DFT results

formula  symmetry  system  functional  remark  result
Sr$_{7}$Cu$_{8}$PdO$_{16}$  C2/m  -  r2SCAN+U  -  E$_{f}$ -1.76 eV per atom
InAlO$_{3}$  P6$_{3}$/mmc  -  derived from the study of a defect (r2SCAN, against HSE06's band edges), and from the study of self-trapping (r2SCAN, with the carrier's self-interaction removed)  -  ΔE for replacing h⁺ with H⁺ -0.68 eV
CaV3O8  C2/m  -  HSE06  -  calculated minimum direct band gap 2.61 eV
HfZr3CN3  Pm-3m  (100) surface  r2SCAN  on the Zr2CN side of (100), C next to Zr, H to C and Zr  CH$_{4}$ dissociation barrier relative to the adsorbed molecule at the r2SCAN level 1.12 eV; dissociative adsorption barrier of gas-phase CH$_{4}$ (r2SCAN) 1.006 eV; CH$_{4}$ dissociation TS energy (r2SCAN) 1.01 eV